Computed values

| compound | symmetry | case | method | remark | effective mass of electrons [m_0] | lab value |
|---|---|---|---|---|---|---|
| LiMnPO4 | Pnma | -1.2% biaxial strain in the (001) plane | PBE | doubtful | 4.91 | - |
| 15R-SiC | - | - | PBEsol | - | 0.35 | electron mass 1 m_e (15R) |
| HfGeTe4 | #36 | +1.5% biaxial (010) strain at constant perpendicular cell length | PBE+D3(BJ) | doubtful: the gap is so narrow that the bands may be inverted | 0.28 | - |
| InAlB2N4 | Pm | +2% biaxial strain in the (010) plane | PBE | - | 0.24 | - |
| indium gallium nitride InGa2N3 | #119 | [001] axis strained uniaxially by +1% | PBE | - | 0.06 | - |
| TiO2(B) | #12 | - | GFN1-xTB (tight binding) | - | 2.45 | TiO2 (anatase, I41/amd): electron mass 1 m_e (approximate) |
| barium zirconium titanium oxide Ba3ZrTi2O9 | #38 | (100) in-plane biaxial strain of +3% | WC | - | 0.88 | - |
| GeTiO4 | #149 | (0001) in-plane biaxial strain of +1% | AM05 | - | 1.70 | - |
| HfSiO4 | #164 | fixed GeSiO4 cell | PBE | - | 0.66 | - |
| indium selenide InSe | - | nanosheet | LDA | - | 0.17 | - |
| Li2TaAsO6 | #146 | fixed Li2TaNbO6 cell | PBEsol | - | 0.65 | - |
| Ta2O5 | Cmmm | - | rev-vdW-DF2 | doubtful | 0.40 | - |
| WSeS | #164 | - | vdW-DF-C09 | - | 0.44 | - |
| Zn2SSe | #115 | - | revPBE | - | 0.13 | - |
| cubic perovskite PbTiO3 | - | - | AM05 | doubtful | 0.65 | - |
| manganese titanium oxide MnTiO3 | #74 | - | PBE | not the ground state | 0.85 | - |
| zirconium titanium oxide ZrTiO4 | #12 | [010] axis strained by +2.4%, remaining dimensions unchanged | PBE | - | 2.27 | - |
| zinc-blende GaP | - | [110] axis strained uniaxially by +2% | PW91 | - | 0.33 | GaP (F-43m): electron mass 0.254 m_e (n-type, cyclotron mass, B along [100], pulsed-field cyclotron resonance) |
| scandium aluminum nitride ScAlN2 | #123 | (110) in-plane biaxial strain of +1.6% | LDA | - | 0.18 | - |
| Ba2SrTi3O9 | Cmmm | +2.4% uniaxial strain along [100] | r²SCAN | - | 0.63 | - |
| GeS | #63 | - | LDA | - | 0.27 | - |
| sodium lithium sulfide Na2LiS3 | #38 | - | r²SCAN | - | 0.34 | - |
| cubic GaN | - | - | PBEsol | - | 0.16 | electron mass 0.15 m_e (zincblende) |
| InGa4P2As3 | #160 | - | revPBE+D3(BJ) | - | 0.05 | - |
| Cd7S3Se2Te2 | #44 | (010) in-plane biaxial strain of -0.5% | PBE | - | 0.07 | - |
| tungsten molybdenum sulfide WMoS4 | #12 | under 1.5 GPa pressure | GFN1-xTB (tight binding) | - | 1.02 | - |
| HfZrSi2O8 | #82 | [001] axis strained uniaxially by +2% | PBE | - | 6.85 | - |
| Ge5SiN8 | #166 | - | WC | - | 0.40 | - |
| In3GaSe4 | P3m1 | -2% biaxial strain in the (0001) plane | PBE+D3(BJ) | - | 0.10 | - |
| Zn2SeTe | P3m1 | -1.2% uniaxial strain along [0001] | GLLB-SC | - | 0.12 | - |
| InAl5P6 | Cm | - | PBE | doubtful | 0.35 | - |
| Mg2GeSiN4 | #7 | [100] axis strained uniaxially by -0.8% | PBEsol | - | 0.30 | - |